| formula | case | theory | remark | result |
|---|---|---|---|---|
| zinc-blende GaAs | defect pair of interstitial H and an As vacancy (H(i)–V(As)), charge 0, Cs symmetry, local vibrational mode: the 2nd highest of 3, a bend or wag of H across its bond to Ga | r2SCAN meta-GGA | the cell may be too small; less sure, as it changed much with one k-point | fraction of the mode's kinetic energy localized on the defect's H atom 0.97; tilt of the defect H atom's oscillation direction away from ⟨110⟩ 0 ° |
| 4H-SiC | defect pair of a Si antisite on the C site and Mg on the Si site (SiC–MgSi), 4H polytype, charge -1, C3v symmetry, local vibrational mode: the 2nd highest of 4, mostly of atoms other than the defect's Mg, 2-fold degenerate, in a phonon gap | r2SCAN meta-GGA | - | kinetic energy fraction of the mode localized on a C neighbor at 2.40 Å from the defect Mg 0.51; fraction of the mode's kinetic energy on a C atom 2.03 Å from the defect's Mg atom (largest fraction among 3 such atoms) 0.06; kinetic energy fraction of the mode localized on the 2nd largest contributor of the 3 C neighbors at 2.03 Å from the defect Mg 0.06; 3rd highest kinetic energy distribution (KED) fraction among the 3 carbon atoms 2.03 Å from the defect's magnesium 0.05; kinetic energy fraction of the mode localized on a Si neighbor at 2.63 Å from the defect Mg 0.04; squared amplitude of the normalised mass-weighted eigenvector on a Si atom 2.62 Å from the defect Mg, larger of 2 such values 0.04 |